Simulation summary

With DFT-r2SCAN, we obtain for PrPd2Ga3 [P6/mmm, hexagonal] a bulk modulus of 117 GPa. With DFT-r2SCAN, we obtain for monoclinic Pt3Si a density of 17.10 g/cm³, an energy above competing phases of 72 meV/atom, a cohesive energy of 5.94 eV/atom and a states at Fermi level of 0.16 per eV per atom. Experimentally, it has a density of 17.56 g/cm³ (α, low-temperature, GePt3 type). With r2SCAN+rVV10, we obtain for the (010) face of Sr3Ga2As4 [C2/c, monoclinic] a surface energy of 0.65 J/m2. With DFT-r2SCAN, we obtain for Sc2AlSi [Amm2] a phonon-limited resistivity at 300 K along the best direction in r2SCAN, with any correction for spin-orbit coupling of 14.17 μΩ cm.